Simulation summary

Y2C3 [I-43d] was studied in r²SCAN+rVV10, where its work of adhesion to Mg(0001) (r2SCAN+rVV10) equals 1.40 J/m2 and its Wad/W_coh with Mg(0001) (r²SCAN+rVV10) equals 0.99.